formula  symmetry  system  method  electronic density of states near the Fermi level (within about 0.2 eV) [states/eV per atom]  mean magnitude of the group velocity on the Fermi surface [10⁵ m/s]
orthorhombic HfRhNiCu intermetallic  Pmmm  -  PBEsol  0.293  2.879
MgC2  P6/mmm  on the lattice of MgB2  WC  0.428  7.529